Calculations on CdKP (space group P6₃/mmc, no. 194) with PBEsol (remark: doubtful) yield a κ_L perpendicular to c at 300 K of 3.157 W/m-K.
Calculations on Be₂Cd₄SeTe₅ (space group P3m1, no. 156) with r²SCAN (remark: doubtful) yield a κ_L perpendicular to c at 300 K of 3.718 W/m-K.